DFT results

Calculations on Ca₉Te₂SeC₉ (P6̄2m, No. 189) with HSE06 (remark: doubtful: it includes the strain energy of another functional's geometry) yield an alloy formation enthalpy from the P6̄m2 parent compounds Ca₃SeC₃ and Ca₃TeC₃ of 2.586 meV atom⁻¹.